Calculated properties

Crystal; System; Method; Remark; Shortest I(adsorbate)-Mo(surface) bond length [Å]
EtI adsorbed on bare Mo(110); intact molecule, surface coverage 0.89 nm^-2; vdW-DF2; at best metastable, as a reacted form is lower in r2SCAN+rVV10; 2.96